Simulation summary

* NH3(ads) → NH2(ads) + H(ads) on Ru(10-15) at an O precoverage of 8.9 nm⁻², in-plane cell area 1.35 nm²: optB88-vdW//rev-vdW-DF2 (remark: the same calculation in rev-vdW-DF2 missed its lab check on clean surfaces' barriers; the barrier may be too high, as the path starts above the reactants' lowest state; the layer rearranges into a higher form than its reference, and a lower one may exist; the search may have missed a lower arrangement of the layer; any barrier to entering the layer is left out) E_a,app (from the gas-phase reactant) 0.07 eV